Relaxed structures from a DFT study of N on O's site near the interface of amorphous Al2O3 on amorphous InGa3Zn2O8

They can include metastable forms and reference structures, such as a clean host or a free molecule. Learned potentials proposed many of the starting structures, and made any amorphous part.

A periodic cell (Al104Ga60In20NO315Zn40, net moment 1 μB), relaxed in HSE06:
540
Lattice="11 11 0 -11 11 0 0 0 25.3497" pbc="T T T"
Ga -2.61 3.969 0.218
O -3.143 9.361 0.218
O 7.883 9.371 0.218
O 0.28 9.924 0.262
Ga -2.66 14.922 0.269
O 0.298 20.905 0.294
In 2.531 3.909 0.411
In 2.538 14.894 0.381
Zn -3.549 11.282 0.621
O -5.375 7.176 0.71
O 5.6 7.241 0.66
Zn 7.575 11.318 0.716
Zn -7.401 11.685 0.689
Zn 3.589 11.695 0.676
Ga -1.42 9.103 0.92
Ga -5.459 16.278 0.926
Ga -1.401 20.086 0.93
Ga 3.439 7.366 0.981
Ga 5.55 16.228 0.951
Ga 3.462 18.323 0.991
O -2.038 5.511 1.146
O 3.689 5.496 1.095
O -2.043 16.491 1.117
O 3.693 16.452 1.115
In -0.011 6.209 1.227
O 1.516 7.738 1.157
O -5.195 14.2 1.193
O 5.794 14.177 1.193
O 1.535 18.72 1.197
In -0.008 17.198 1.264
O -2.026 2.874 1.589
O -1.992 13.859 1.618
O 0.343 1.01 1.747
Zn -0.076 2.894 1.662
O 3.283 10.124 1.733
O 0.356 12.001 1.739
O -8.018 13.317 1.674
O 2.974 13.314 1.672
Zn -0.044 13.891 1.673
O -7.707 10.125 1.757
Zn -9.546 9.685 1.907
Zn 1.432 9.721 1.882
O -2.018 10.543 2.134
O 8.992 10.543 2.143
O -4.721 11.357 2.183
O 6.296 11.355 2.191
O 0.755 4.494 2.328
O -1.116 7.812 2.317
O -1.124 18.795 2.331
O 0.736 15.496 2.365
Ga -4.943 13.102 2.607
Ga 6.047 13.097 2.617
O 3.935 7.83 2.748
O -5.009 5.506 2.787
Zn -2.678 6.427 2.773
O -7.053 7.811 2.754
O -5.013 16.546 2.758
Zn -2.702 17.393 2.765
O -3.746 8.005 3.096
O 7.256 8.002 3.089
Ga -0.72 11.396 3.126
Ga 10.296 11.389 3.142
Zn -2.326 3.677 3.278
Ga -5.375 7.285 3.325
Ga 5.616 7.315 3.33
Zn -2.275 14.634 3.323
Ga 3.846 9.885 3.449
Ga -7.135 9.893 3.466
In -3.704 10.016 3.454
In 7.293 10.008 3.47
Ga -8.166 13.029 3.456
Ga 2.828 13.031 3.457
O 0.374 9.854 3.587
O 0.378 20.845 3.599
O -6.339 13.551 3.848
O 0.951 6.745 3.874
O -3.719 13.433 3.944
O 7.282 13.447 3.938
O 4.656 13.544 3.858
Zn -6.213 15.585 3.884
Zn 4.772 15.583 3.914
O 0.952 17.743 3.896
Ga -0.287 8.097 3.956
Ga -0.293 19.087 3.967
Ga 1.268 4.833 4.067
O -8.124 11.37 4.143
O 2.865 11.364 4.126
Ga 1.265 15.833 4.094
O -0.998 1.841 4.285
O -2.312 5.244 4.305
Zn 2.803 7.147 4.29
O -1.004 12.848 4.279
O -2.316 16.23 4.306
Zn 2.808 18.147 4.291
O 5.419 9.748 4.373
O -5.565 9.759 4.39
O 1.764 2.969 4.567
O 3.11 5.222 4.642
O 1.765 13.966 4.579
O 3.104 16.223 4.673
O 8.624 10.674 4.948
O -8.029 8.926 5.009
O 2.954 8.928 5.008
O -2.379 10.671 4.95
O -5.849 7.214 5.15
O 5.132 7.225 5.144
Zn -9.388 10.345 5.125
Zn 1.597 10.35 5.116
Ga -2.702 12.507 5.225
Ga 8.301 12.517 5.212
O -0.978 8.023 5.625
Ga -5.522 13.457 5.557
Ga 5.475 13.456 5.567
O -5.097 15.264 5.601
O 5.897 15.261 5.624
O -0.987 19.015 5.63
O 0.521 4.708 5.805
O 0.519 15.701 5.828
Zn -0.314 2.926 5.867
Zn -0.312 13.916 5.884
Ga -6.374 8.845 5.965
Ga 4.607 8.854 5.962
O -4.366 12.159 6.126
O 6.638 12.156 6.116
In -3.208 4.987 6.205
In -3.202 15.976 6.219
Zn 4.795 5.854 6.394
Zn 4.788 16.869 6.426
O -2.258 2.859 6.494
In 2.43 3.855 6.509
O -2.251 13.845 6.504
In 2.43 14.862 6.529
Zn -0.262 6.339 6.58
Zn -0.261 17.34 6.602
In -1.9 9.566 6.705
In 9.102 9.566 6.701
O 0.567 10.298 6.691
O -6.955 13.444 6.731
O 4.041 13.447 6.737
O 0.589 21.295 6.702
O -6.468 10.436 6.985
O 4.533 10.445 6.977
O -3.921 9.17 7.233
O 7.081 9.173 7.22
O 0.946 2.486 7.443
Ga -4.7 10.816 7.385
Ga 6.3 10.817 7.387
O -1.822 5.723 7.461
O 1.317 7.071 7.468
O 0.951 13.473 7.454
O -1.817 16.708 7.476
O 1.327 18.067 7.475
O -4.707 17.013 7.637
O 3.614 5.086 7.714
O -4.703 6.009 7.662
O 3.611 16.089 7.742
O -6.786 8.037 7.769
O 4.212 8.053 7.769
Ga 0.843 8.758 7.781
Zn -9.529 11.61 7.786
Zn 1.482 11.595 7.777
Ga 0.858 19.757 7.789
O -2.154 11.251 8.09
O 8.851 11.258 8.083
Ga -6.57 12.913 8.442
Ga 4.434 12.928 8.448
O -0.895 19.824 8.445
O -0.899 8.848 8.476
In -2.968 13.207 8.498
In 8.031 13.221 8.474
Zn 2.873 6.704 8.68
Ga -7.15 9.774 8.652
Ga 3.856 9.788 8.655
O -4.891 12.157 8.706
O 6.118 12.174 8.696
Zn 2.857 17.692 8.718
In -4.841 7.82 8.787
In 6.167 7.819 8.769
O -8.964 9.507 8.935
O 2.029 9.537 8.896
O -7.866 11.732 8.882
O 3.148 11.736 8.876
Ga -5.571 15.826 8.923
O -3.896 14.986 9.022
Ga 5.44 15.833 8.956
O -3.885 3.991 9.071
Ga 0.361 2.755 9.219
Zn -2.232 5.138 9.235
Ga 0.36 13.741 9.225
Zn -2.238 16.124 9.253
O -1.364 3.219 9.516
O -1.36 14.214 9.54
O -5.544 9.692 9.631
O 5.483 9.71 9.606
O -6.528 14.294 9.643
O 0.259 0.881 9.684
O 0.247 11.872 9.7
O 4.478 14.301 9.655
O 1.605 3.961 9.835
Ga -1.417 10.94 9.798
Ga 9.591 10.961 9.785
O 4.832 6.291 9.935
Ga -1.517 7.917 9.93
O 1.597 14.95 9.855
O -3.226 18.282 9.944
Ga -1.513 18.897 9.896
O -6.149 6.297 9.974
O -3.233 7.312 9.976
O -0.945 6.243 10.361
Zn -9.067 11.057 10.382
Zn 1.929 11.059 10.36
O -0.934 17.235 10.363
O 2.094 6.939 10.609
Zn -4.729 11.239 10.574
Zn 6.286 11.252 10.566
O -2.794 12.009 10.565
O 8.212 12.019 10.565
O 2.103 17.889 10.653
Ga 3.07 3.342 10.826
Ga 3.075 14.348 10.839
O -1.208 20.479 10.945
O -1.222 9.477 10.998
In 0.74 5.435 11.167
In 0.708 16.38 11.21
O 2.989 9.804 11.32
O -8.058 9.796 11.383
O 2.446 12.743 11.514
O -8.571 12.758 11.543
In -1.876 2.617 11.659
Ga 4.42 6.357 11.739
In -1.838 13.577 11.691
Zn -3.182 6.321 11.756
Zn -3.179 17.306 11.756
Ga 4.419 17.364 11.778
Ga 2.182 8.3 11.884
Ga 2.175 19.259 11.917
O -0.058 3.6 11.979
O 3.543 4.664 12.031
O -5.699 11.989 12.085
O 5.331 12.023 12.079
O -0.005 14.509 12.071
O -2.797 15.437 12.104
O 3.568 15.654 12.055
O -2.837 4.456 12.157
O -4.941 6.916 12.424
O 6.051 6.932 12.366
Zn 3.684 11.155 12.524
Zn -7.321 11.102 12.593
O -0.691 1.141 12.812
O -0.703 12.04 12.828
Ga 1.07 12.531 12.797
Ga -1.162 20.09 12.786
Ga 1.099 1.54 12.853
O 3.474 7.464 12.945
Ga -1.154 9.11 12.863
O -2.547 18.884 12.901
O -2.513 7.851 12.976
O 0.627 8.332 12.993
O 3.481 18.461 12.998
O 0.595 19.299 12.987
O 0.663 5.659 13.294
O 0.637 16.621 13.298
Ga -4.814 12.842 13.416
Ga 6.708 8.259 13.525
O 1.987 11.049 13.507
Ga 6.194 12.821 13.455
Ga -4.275 8.241 13.563
O -9.037 11.066 13.574
O -2.973 13.077 13.599
O 8.038 13.113 13.627
O -5.001 14.657 13.63
Al 0.066 4.076 13.697
O 5.984 14.633 13.73
Al -3.194 4.086 13.849
O -4.452 10.03 13.816
O 6.558 10.056 13.8
Zn -6.877 15.109 13.76
Al -3.158 15.079 13.8
Zn 4.114 15.131 13.795
Al 0.142 15.035 13.854
O 1.302 2.876 14.062
O 1.374 13.774 14.052
Al 0.734 7.072 14.286
O 9.705 10.057 14.34
Al 0.655 18.034 14.282
O -1.287 10.026 14.454
O -1.452 4.066 14.592
Ga -1.557 11.951 14.597
Ga 9.447 11.978 14.559
O -1.473 14.961 14.581
O -3.473 16.628 14.676
O -3.511 5.601 14.811
Al -7.289 7.497 14.846
Al 3.78 7.494 14.754
O 4.209 5.694 14.976
O 5.728 7.621 15.034
O 4.191 16.711 15.04
O -5.224 7.613 15.116
O -7.644 9.294 15.118
O 3.4 9.283 15.096
Al 2.045 10.471 15.141
O -5.49 12.358 15.123
Al -9.007 10.464 15.215
O 5.55 12.336 15.169
O 2.131 6.815 15.28
O -0.645 7.29 15.326
Al -4.526 10.847 15.348
O 2.057 17.804 15.272
O -0.755 18.288 15.27
Al 6.516 10.804 15.365
O 3.309 3.423 15.506
O 3.318 14.433 15.528
Al -5.091 16.778 15.521
Al -5.131 5.803 15.65
Al -2.209 6.498 15.716
Al 1.475 2.532 15.84
Al 1.492 13.506 15.831
Al -2.345 17.528 15.81
Al -1.088 20.005 15.79
O -0.445 1.932 15.86
Al 2.589 5.133 15.869
Al -1.016 9 15.949
O -2.932 11.389 15.925
O 8.116 11.369 15.915
O -0.432 12.905 15.901
O 0.834 15.292 15.864
Al 2.522 16.131 15.87
O 0.721 9.654 16.029
O 0.881 4.296 16.104
O -2.7 8.217 16.09
O 8.263 8.302 16.115
O 2.331 11.948 16.052
O -8.714 11.971 16.061
O 0.609 20.661 16.079
Al -6.182 13.7 16.181
Al 4.83 13.708 16.176
Al -1.117 3.596 16.384
Al -1.166 14.587 16.389
O -5.141 15.122 16.411
O -5.256 9.798 16.542
O 5.849 15.142 16.508
O 5.799 9.765 16.569
Al -4.368 8.222 16.742
Al 4.124 9.341 16.721
Al -6.922 9.342 16.766
O -2.833 2.901 16.925
O -1.946 5.207 16.929
Al 6.618 8.142 16.86
O -2.845 13.907 16.944
O -1.933 16.21 16.931
O -6.939 7.626 17.008
O -4.173 17.345 16.979
O 4.19 7.656 17.1
O -4.261 6.384 17.189
Al -3.611 4.447 17.353
Al -3.648 15.503 17.352
Al 8.077 12.246 17.457
Al -2.957 12.253 17.483
O 2.712 5.312 17.613
O -8.119 10.189 17.615
O 2.988 10.194 17.648
O 2.592 16.311 17.615
O -6.621 12.936 17.673
O 4.385 12.97 17.675
O 1.62 2.545 17.812
Al 1.223 9.634 17.754
O 1.635 13.576 17.768
Al 1.126 20.599 17.822
Al -8.259 12.021 17.922
Al 2.775 12.032 17.905
Al 2.946 6.98 18.129
O -0.718 9.136 18.096
O -0.606 3.486 18.212
Al 1.251 4.36 18.222
O 1.494 7.971 18.215
O -0.567 14.491 18.204
Al 2.914 17.968 18.167
O -4.373 11.633 18.343
O 6.633 11.68 18.316
Al 1.211 15.363 18.349
O 1.472 18.949 18.297
O -0.705 20.097 18.307
O -4.053 8.546 18.465
O 6.981 8.614 18.542
O -1.535 11.84 18.468
O 9.461 11.865 18.486
Al 0.027 12.818 18.513
Al 0.027 1.837 18.575
O 0.211 5.76 18.563
O -10.052 11.206 18.626
O 1.008 11.217 18.575
O 0.134 16.767 18.623
Al -1.435 5.08 18.949
Al -3.648 6.849 18.932
Al -0.154 7.456 18.94
Al -1.499 16.055 19.023
O -3.385 4.793 19.079
O -1.906 6.885 19.09
Al -0.175 18.454 19.074
Al -5.793 12.537 19.226
Al 5.224 12.595 19.209
N -3.387 15.555 19.174
Al -1.452 10.276 19.33
Al -4.545 10.056 19.386
Al 6.499 10.172 19.379
Al 9.608 10.335 19.388
O -1.968 17.867 19.369
O -6.218 9.33 19.594
O -7.554 11.919 19.669
O 3.511 11.929 19.667
O 3.492 6.818 19.784
O 4.898 9.363 19.766
O 3.565 17.781 19.778
Al -3.562 18.408 19.763
O 1.932 4.274 20.04
O 5.999 6.376 20.015
O -4.936 6.447 20.087
O 6.067 13.939 20.124
O 1.959 15.276 20.072
O -2.944 10.127 20.213
O 8.088 10.199 20.24
O 0.587 12.903 20.236
O -5.004 13.82 20.232
O 0.559 1.905 20.287
Al -9.893 11.165 20.507
Al 1.087 11.155 20.46
Al -4.774 15.632 20.497
Al 6.255 15.72 20.515
Al 4.91 7.741 20.553
Al -5.997 7.837 20.61
O -8.801 9.738 20.626
O 2.212 9.74 20.596
O -5.266 11.388 20.604
O 5.84 11.503 20.622
O -1.118 4.723 20.675
O 0.295 7.51 20.659
Al -7.109 10.465 20.674
Al 3.87 10.478 20.685
O -1.043 15.674 20.734
Al 2.999 5.478 20.804
O -0.459 10.337 20.758
Al 3.05 16.491 20.831
O 0.299 18.467 20.781
O -0.458 21.367 20.844
Al 1.398 3.064 21.233
Al 1.424 14.032 21.231
O 6.814 8.271 21.291
O 4.433 4.607 21.381
O 4.478 15.59 21.389
Al 0.141 5.848 21.52
Al 1.819 8.155 21.522
O -4.643 8.609 21.547
Al 6.693 12.861 21.456
Al -4.349 12.687 21.563
Al 0.197 16.779 21.607
Al 1.847 19.149 21.569
O 1.902 6.278 21.931
O -7.29 8.206 21.881
O 3.756 8.207 21.875
Al -3.321 9.633 21.88
Al 7.824 9.58 21.882
O -2.668 13.368 21.946
O -3.716 4.875 22.031
O 8.358 13.347 21.983
O -3.73 15.909 22.036
O 1.95 17.244 21.975
Al -2.018 4.244 22.148
Al -2.085 15.191 22.081
O 2.811 13.429 22.218
O -9.879 11.417 22.305
O 1.11 11.411 22.257
O -8.23 13.473 22.254
O 0.508 4.014 22.392
O 0.61 14.981 22.435
O -7.004 10.942 22.498
O 4.021 10.934 22.478
Al -0.292 10.217 22.58
Al 4.244 14.371 22.647
Al -0.228 21.188 22.633
O -1.125 6.076 22.748
O -1.826 9.118 22.726
Al -6.772 14.396 22.653
O -1.74 20.034 22.744
O 7.226 11.043 22.837
O -3.904 11.14 22.772
O 5.726 13.414 22.842
O -5.293 13.46 22.878
O -1.076 16.943 22.879
O 0.904 8.851 23.022
Al 2.58 11.827 23.028
Al -8.414 11.852 23.056
O 0.951 19.838 23.074
Al -4.331 5.77 23.438
O -5.9 6.389 23.43
O 5.098 6.398 23.413
Al -4.33 16.784 23.44
Al -1.668 7.516 23.526
Al -6.695 7.904 23.48
Al 4.297 7.902 23.491
Al -5.546 10.799 23.519
Al 5.489 10.85 23.506
Al 8.543 12.343 23.456
Al -2.258 12.721 23.557
Al -1.623 18.443 23.57
O -1.663 3.81 23.941
O 10.044 11.477 23.892
O -0.927 11.573 23.883
O -1.669 14.589 23.911
O -3.33 7.119 24.02
O 5.557 9.131 23.97
O -3.313 18.123 24.018
Al 0.104 3.984 24.066
O -5.527 9.136 24.131
Al 0.095 15.007 24.069
O -6.893 14.486 24.423
O 4.128 14.465 24.405
O -8.013 8.016 24.648
O 2.979 8.08 24.63
O -8.831 11.583 24.712
O 2.166 11.58 24.683
O -4.288 4.586 24.828
Al 1.125 8.425 24.767
O 7.593 12.886 24.849
Al -5.246 13.583 24.767
Al 5.786 13.581 24.771
O -4.281 15.626 24.838
Al 1.16 19.395 24.806
O -5.797 11.84 24.93
O 5.184 11.849 24.912
O -3.42 12.948 24.883
O 0.982 5.169 25.008
O -0.657 7.736 24.975
Al -4.342 8.182 25.049
Al 6.684 8.214 25.021
O 0.969 16.175 25.031
O -0.63 18.711 25.01
O 0.564 2.611 25.073
O 0.593 13.635 25.086
Al 0.459 0.767 25.238
Al 0.462 11.782 25.223
